| Compound | Case | Functional | Remark | ΔEB(Ga 2p) with respect to the pristine-film Ga average [eV] |
|---|---|---|---|---|
| a-InGaZnO4 model prepared by cooling at 270 K/ps | Ga atom (with a share of the trapped electrons; neighbours O at 1.91, 1.92 and 1.95 Å; nearest metal Ga at 2.54 Å; 4.11 Å from the defect) at an O vacancy holding one H (charge -1; as H on metal; the missing O was bonded to 1 In, 1 Ga and 2 Zn; nearest metals Ga at 1.9 Å, In at 2.2 Å, Zn at 2.2 Å, Zn at 2.7 Å and Zn at 3.6 Å) | HSE06 ΔSCF on r²SCAN geometries | not checked against measurements; a learned potential made the glass; it may ionize in a larger cell; metals trap two of the electrons, and in HSE06 such forms are almost never as stable as charge +1; without the cell's charged background, about 0.2 eV higher per unit of positive charge | -1.07 |